First-principles data

r²SCAN gives the thallium cadmium oxide TlCd3O4 (Pmn2_1, orthorhombic) a reflectance at 450 nm of 18 %, a reflectance at 550 nm of 9 %, a reflectance at 633 nm of 14 % and a reflectance at 650 nm of 15 %.